First-principles data

Cs4AgI3 [Cmmm], Hg substituting for Ag, 1 in 4
functional: DD-RSH-CAM
calculated widest gap in the density of states around EF: 2.208 eV
calculated gap between the highest occupied and lowest unoccupied levels: 1.621 eV
net spin magnetisation per cell: 1 μ_B
highest spin moment of any atom: 0.085 μ_B